Simulation summary

We ran DD-PBE0 on r2SCAN geometries on Ru interstitial in a-HfAl2O5 (+3 charge state, Fermi level at the middle of the gap, averaged over supercells using the most stable site in each) (remark: not checked against measurements; a learned potential made the glass; the glass settled further in some cells) and found that its solution energy (against a free Ru atom) is -2.85 eV.